Computed values

According to transition-state theory on HSE06-D3(BJ)//r²SCAN+rVV10, the reaction N-H* + MoCl5 → N-MoCl4* + HCl at a full inhibitor layer of butylamine (bound by BuNH2 → C4H11N*; 1.7 per nm²), less one molecule per cell, on NH₂/NH-terminated amorphous Si₃N₄ (4.3 NH₂/nm², 4.3 NH/nm²) (lateral cell area 1.16 nm², under 10 Pa of gas) (remark: not checked against measurements; its edge-sharing tetrahedra may be unusually reactive; its electronic state is in doubt; one patch of a glass that a learned potential made; the separated products may be too high; the slab has a lower form; with estimated vibrations) has an Arrhenius activation energy for product desorption into the gas phase at 400 °C of 0.91 eV and a common logarithm of k_des in s⁻¹ for the volatile product at 400 °C of 9.2.
According to r²SCAN+rVV10, the reaction O-H* + WF6 → O-WF5* + HF (first ligand exchange) on hydroxylated monoclinic HfO2(001), with 7.6 bridging OH per nm² (1.06 nm² surface cell) has a zero-point energy correction to the adsorption energy before reaction of 0.05 eV.
At the ωB97M-V//ωB97X-D3(BJ) level, the gas-phase dissociative electron attachment e⁻ + RhCl2 → RhCl⁻ + Cl (remark: not checked against measurements; spin-contaminated) shows a thermochemical threshold at 0 K of 1.55 eV.
According to PBEsol, tetragonal (P42/nmc) ZrO2 with Mg on 3.12% of the cation sites and compensating vacancies on 1.56% of the O sites (clamped to the polar phase's (001) plane at 0% biaxial strain, in its own lowest orientation, one quasi-random Zr31MgO63 cell) (remark: the same calculation in r2SCAN+rVV10 missed its lab check) has a relative energy with respect to the ferroelectric Pca2_1 film of 23.0 meV per formula unit.
At the harmonic transition-state theory on r²SCAN+rVV10//rev-vdW-DF2 level, the reaction OH* → H* + O* on Rh(111) precovered with 7.9 O per nm² (1.01 nm² cell) (remark: the same calculation in rev-vdW-DF2 missed its lab check on clean surfaces' barriers; the layer rearranges into a higher form than its reference, and a lower one may exist; the search may have missed a lower arrangement of the layer; the slab's lower magnetic state isn't used) shows a log10 kf(200 °C) in s⁻¹ of -1.2, a log10 kf(300 °C) in s⁻¹ of 1.3, a log10 kf(400 °C) in s⁻¹ of 3.1 and a lg(k_rev/s⁻¹) at 300 °C, site-normalised, unit coverages of 3.4.
At the r²SCAN+rVV10 level, the reaction In(OiPr)2* + iPrOH(g) → In(OiPr)3* + H* (on O) at a top In atom (originally bonded to 5 O) on bare bixbyite In2O3(111) (1.78 nm² cell) (remark: not checked against measurements; a state may be metastable) shows a ΔE of ligand uptake of -0.47 eV.
At the transition-state theory on r²SCAN+rVV10 level, WF6 adsorbed on pristine Mo(110) (1.12 nm² surface unit cell) (remark: the adsorbed molecule has a nearly broken bond) shows a kB T² d ln k_des/dT for molecular desorption at 250 °C of 2.77 eV, a log10 of the attempt frequency for molecular desorption in s⁻¹ at 250 °C of 16.6, a log10 of the rate coefficient for molecular desorption in s⁻¹ at 150 °C of -16.5, a log10 of the rate coefficient for molecular desorption in s⁻¹ at 250 °C of -10.2, a log10 of the rate coefficient for molecular desorption in s⁻¹ at 350 °C of -5.9 and a log10 of the rate coefficient for molecular desorption in s⁻¹ at 450 °C of -2.8.
According to HSE06 on r²SCAN geometries, a Zn atom (bonded to 4 O; 2.65 Å from the defect) at interstitial H (charge -1; as a hydroxyl; nearest metals Ga at 2.4 Å, Zn at 2.6 Å, In at 2.7 Å, In at 2.7 Å and Zn at 3.0 Å) in amorphous indium gallium zinc oxide with an atomic ratio of In:Ga:Zn = 1:3:6 (remark: such values missed their lab check; a learned potential made the glass; metals trap two of the electrons, and in HSE06 such forms are almost never as stable as charge +1) has a ⁶⁷Zn quadrupolar coupling constant C_Q of -13.8 MHz.
According to HSE06-D3//r²SCAN+rVV10, AlHMe2 adsorbed on bare Si(100), with buckled dimers (p(2×2)) (coverage 0.85 per nm², reacted: split into AlCH4 (on Si) and CH3 (on Si), 1 Al-C bond opened) (remark: the same calculation in r2SCAN+rVV10 missed its lab check; counts from the monomer, though the vapour can be largely dimers; other products may be lower) has an E_ads for reactive adsorption from the gas phase (negative if exothermic) of -3.10 eV.
According to HSE06 on r²SCAN geometries, an H atom (of a hydroxyl; nearest O at 0.966 and 2.44 Å; its O has In at 2.19 Å (which has 6 O), In at 2.21 Å (6 O), In at 2.44 Å (6 O)) at interstitial H (charge +1; as a hydroxyl; nearest metals Zn at 2.3 Å, In at 2.6 Å, In at 2.7 Å, In at 2.7 Å and Zn at 3.0 Å) in amorphous indium gallium zinc oxide with an atomic ratio of In:Ga:Zn = 5:1:3 (remark: such values missed their lab check, which had only other elements; a learned potential made the glass) has a ²H NMR quadrupolar coupling parameter C_Q of 0.303 MHz and an asymmetry parameter of the nuclear quadrupole interaction of 0.04.
At the r²SCAN+rVV10//rev-vdW-DF2 level, N(CH3)2 adsorbed on Si-terminated tetragonal MoSi2(112) precovered with 2.4 N(CH3)2 per nm² (1.24 nm² surface supercell) (remark: the same calculation in rev-vdW-DF2 missed its lab check on clean surfaces) shows a reaction energy to form it from the gases CH₄, NH₃ and H₂ of 1.01 eV and an adsorption energy relative to that on the clean surface (positive = destabilized) of 0.22 eV.
At the r²SCAN level, H interstitial near the amorphous SiO₂/amorphous InGaZnO₄ interface (distance to interface 1 = 5.7 Å, in a-SiO₂, CN(O) = 1 at q = +1, CN(Si) = 1 at q = -1) (remark: one site in one model; includes a wider rearrangement of the stack; its depth differs with its charge; the same calculation in HSE06 missed its lab check) shows an effective correlation energy U_eff at charge state 0 of -2.38 eV.
According to optB88-vdW//r²SCAN+rVV10, the reaction RuO4 → RuO4* (between the inhibitors) at a full inhibitor layer of butanal (bound by butanal → C4H7O* + ½ H2; 3.8 per nm²) on pristine Ru(0001) (1.57 nm² surface unit cell) (remark: not checked against measurements; the adsorbed precursor is ionized, so this holds only at about one per cell; the inhibitors move aside, over an unknown barrier; the top may be a constrained point on the way into the layer) has an activation barrier from the adsorbed state of 0.62 eV.
According to transition-state theory on HSE06-D3(BJ)//r²SCAN+rVV10, triethylaluminium adsorbed on a full inhibitor layer of (dimethylamino)trimethylsilane (bound by SiMe3(NMe2) + H* → SiC3H9* + C2H7N; 2.8 per nm²) on non-crystalline SiO₂ with 4.1 surface OH groups per square nanometer (lateral cell area 1.45 nm², under 10 Pa of gas) (remark: not checked against measurements; one patch of a glass that a learned potential made; the slab has a lower form; with estimated vibrations) has a log10 θeq of the intact molecule at 250 °C, neglecting reactions of -7.0.
According to rev-vdW-DF2, the splitting of surface-bound Al(CH₃CH(CH₂)CH₃)2(Me-amd) into the adsorbates Al(CH₃CH(CH₂)CH₃)2 and Me-amd on NiAl(110) terminated by a mixed Al–Ni layer (Me-amd: N,N'-dimethylacetamidinate) (remark: this method missed its lab check) has an energy barrier for the surface reaction from the adsorbed initial state of 0.20 eV and an ETS relative to the gas-phase reactant of -1.33 eV.
According to ωB97M-V//ωB97X-D3(BJ), electron-impact ion-pair formation from gas-phase CH₂FCl giving CH₂Cl⁺ and F⁻ (remark: not checked against measurements) has a thermochemical threshold at 0 K of 10.03 eV.